At the DFT (r2SCAN) level, orthorhombic Pt3RhNb in #63 shows an a-axis lattice constant of 3.920 Å, a b lattice parameter of 20.03 Å, a lattice parameter c of 3.889 Å, a volumetric mass density of 16.99 g cm⁻³, an average distance from each atom to its closest neighbor of 2.722 Å and a minimum nearest-neighbour distance of 2.689 Å. At the AM05 level, tetragonal AuLa2Ge in #123 shows an electronic density of states near the Fermi level (within about 0.4 eV) of 0.821 states/eV per atom. According to DFT-PBEsol, monoclinic Al6Ni3Co2Ru in #10 has an a-axis lattice constant of 6.316 Å, a b lattice parameter of 2.938 Å, a lattice parameter c of 8.035 Å and an angle between the a and c axes of the conventional cell of 107.4 degrees. At the DFT (r2SCAN) level, Bi_Ca in monoclinic V2CaO5 in #11 (site fraction 1/4) (remark: doubtful) shows a total spin moment m_s of the cell of 0.040 μB and a highest spin moment of any atom of 0.952 μB. At the HISS level, hexagonal YHBrI in #186 shows a theoretical direct gap E_g,dir of 4.715 eV and a harmonic average of the effective mass of holes over crystal directions of 0.948 mₑ. At the SevenNet-l3i5 (machine-learned potential) level, tetragonal Nb4Ba2LiNaO12 in #139 shows a bulk elastic modulus of 117 GPa. At the DFT (r2SCAN) level, RhPd12Ag3 in P4/mmm shows an a-axis lattice constant of 3.934 Å and a lattice parameter c of 15.79 Å. At the DFT (r2SCAN) level, monoclinic Bi3ScO6 in #14 shows an a-axis lattice constant of 5.677 Å, a b lattice parameter of 6.205 Å and a lattice parameter c of 10.00 Å. At the MGGAC level, the (11-20) surface of SrPtAl2 in R-3m (8.6 Å film) (remark: doubtful) shows an electronic density of states near the Fermi level (within about 0.2 eV) of 0.595 states/eV per atom. According to vdW-DF2, the (11-20) surface of CaY2Te3 in P-3m1 (8.7 Å film) (remark: doubtful: it includes the strain energy of another functional's geometry) has a surface formation energy of 0.6 J m⁻². At the DFT-PBEsol level, tetragonal AgPtZr4(1 0 1) in #123 (thickness t = 9.5 Å) shows a work function of 3.3 eV. At the PET-MAD-S 1.6 (machine-learned potential) level, cubic IrMoTaTi(1 1 0) in #216 (thickness t = 6.6 Å) shows a surface formation energy of 2.9 J m⁻².